compound; symmetry; method; reflectivity (450 nm) [%]; reflectivity (550 nm) [%]; reflectivity (633 nm) [%]; reflectivity (650 nm) [%]
Ca2Au7Al3; P2/m; r2SCAN meta-GGA; 50; 67; 75; 76
tetragonal TaPt6Al; P4/mmm, No. 123; r2SCAN meta-GGA; 61; 58; 57; 57
monoclinic Y2Rh2In3; C2/m, No. 12; r2SCAN meta-GGA; 50; 45; 46; 48
orthorhombic indium(I) selenide; Cmcm, No. 63; r2SCAN+rVV10; 52; 55; 53; 53